C5H4 (P21/m, no. 11) | r2SCAN+rVV10 | theoretical density 1.89 g cm⁻³ | energy relative to the most stable decomposition products 64 meV atom⁻¹ | cohesive energy per atom 5.40 eV/atom
SrRu2O4 (I41md, no. 109), treated as non-magnetic | DFT-r2SCAN | theoretical density 6.07 g cm⁻³ | cohesive energy per atom 5.26 eV/atom
AgSc2O2(PO4) (P21) | r2SCAN+rVV10 | theoretical density 4.61 g cm⁻³ | energy relative to the most stable decomposition products 118 meV atom⁻¹ | cohesive energy per atom 6.05 eV/atom
NiN2O2F4 (P21/c, no. 14) | r2SCAN+rVV10 | theoretical density 3.17 g cm⁻³ | energy relative to the most stable decomposition products 22 meV atom⁻¹ | cohesive energy per atom 3.74 eV/atom